Simulation summary

1. Al$_2$SiO$_5$ layer on the (0001) surface of GaN, Al atom (bonded to 4 O at 1.68 to 1.81 Å; 4.1 Å into the amorphous Al2SiO5 from the interface at the N face (000-1) of GaN) in a stack: HSE (remark: one small model of the interface) intrinsic-atomic-orbital (IAO) charge of Al (ground state) 1.39 e
2. an O vacancy with added S near the interface of amorphous SiO2 on amorphous InGaZnO4 (model 2), 1.3 Å into the amorphous InGaZnO4 from interface 2: r²SCAN (remark: one site in one model; one charge is only metastable; the glass itself may hold the carrier; includes a wider rearrangement of the stack; its depth differs with its charge; the same calculation in HSE06 missed its lab check) transition level above valence band of amorphous InGaZnO4 (+2/+1) 1.94 eV
3. MoBr$_4$ on the (110) surface of molybdenum: detailed balance with unit sticking on r²SCAN+rVV10//rev-vdW-DF2 (remark: the same calculation in rev-vdW-DF2 missed its lab check on binding energies; some starts fell apart, so it may be short-lived) log10 of the desorption rate constant in s⁻¹ (200 °C) -51.6, log10 of the desorption rate constant in s⁻¹ (300 °C) -39.5, log10 of the desorption rate constant in s⁻¹ (400 °C) -31.0
4. Zn(NH$_2$)$_2$⁻(g) → Zn(NH$_2$)⁻(g) + NH$_2$(g): ωB97M-V//ωB97X-D3(BJ) (remark: not checked against measurements; the ion is at best metastable) dissociation energy at 0 K 2.14 eV
5. an intermediate of the gas-phase silylation Rh(acac)(cod) + SiH4 → Rh(SiH3)(cod) + Hacac, singlet, whose only reacting bonds are the old Rh-O and the new Rh-Si; Hacac: acetylacetone (enol), acac: acetylacetonate, cod: 1,5-cyclooctadiene: ωB97X-D3(BJ) H-O distance (bond that the reaction forms) 2.62 Å, H-O Mayer bond order (bond that the reaction forms) 0.00
6. glassy InGaZnO$_4$, 24 Ga atoms, defect-free, melt-quenched sample 1: r²SCAN (remark: not checked against measurements; a learned potential made the glass) mean initial-state Ga 1s binding-energy shift (of the 19 bonded to 4 O, relative to the mean of all) -0.01 eV, mean initial-state Ga 1s binding-energy shift (of the 5 bonded to 5 O, relative to the mean of all) 0.03 eV
7. wurtzite Al0.75Sc0.25N with Lu on 12.5% of the cation sites, stress-free, one quasi-random Al30Sc12Lu6N48 cell, uniform polarization reversal through the layered hexagonal structure: GGA-PBEsol (remark: the same calculation in r2SCAN+rVV10 missed its lab check; real films switch at far lower fields) intrinsic coercive field from the path's steepest slope (forward) 9.8 MV/cm, intrinsic coercive field from the path's steepest slope (backward) 9.6 MV/cm
8. gaseous Hf(NMe2)3(OiPr), name: tris(dimethylamido)(isopropoxo)hafnium: ωB97X-D3(BJ) Hirshfeld charge on the Hf atom 0.72 e, Hirshfeld charge on each dimethylamido ligand -0.17 e, Hirshfeld charge on the isopropoxo ligand -0.22 e
9. Cu2O(100) with 5.6 bridging OH per nm² (a model of copper's native oxide), reaction O-H* + AlMe3 → O-AlMe2* + CH4 (AlMe3 = trimethylaluminium), 1.43 nm² cell: r²SCAN+rVV10 Bader charge of the reacting O atom at the transition state -1.34 e, Bader charge of the reacting H atom at the transition state 0.47 e, Bader charge of the reacting Al atom at the transition state 2.43 e, Bader charge of the reacting C atom at the transition state -0.65 e
10. perovskite polymorph of GdScO$_3$, film orientation (001), biaxial strain 0%, space group Pnma (No. 62), pseudocubic frame with a ≤ b, single domain, temperature 0 K, constant strain: GGA-PBEsol (remark: not checked against measurements; functionals give different space groups) permittivity between fields of ±1 MV/cm (normal to the film) 24.4, polarization induced by 1 MV/cm (normal to the film) 2.07 μC/cm², energy density stored at 1 MV/cm (normal to the film) 1.03 J/cm³
11. a 5-layer stack of MoS2 in AbA BaB CbC BaB AbA stacking, sites lettered from the bottom, anions in capitals: optB86b-vdW (remark: not checked against measurements) valence band maximum relative to the vacuum above -5.527 eV, conduction band minimum relative to the vacuum above -4.547 eV
12. thermal ALD cycle Ir(acac)(CO)$_2$ / purge / HCOOH / purge for Ir on Ir(211), doses: 10 Pa for 2 s then 100 Pa for 10 s, with 5 s purges, acac: acetylacetonate: a mean-field microkinetic model on rev-vdW-DF2 (worse than guessing on published processes) (remark: this model missed its lab check; every site acts as a step edge in the model; the precursor already loosens a ligand as it lands; the model has no sink for the precursor's carbon, so any that stays limits growth; the precursor may go on decomposing, so the real window may end far lower; the film may be impure) lowest temperature of the ALD window (scanned from 50 to 400 °C) 325 °C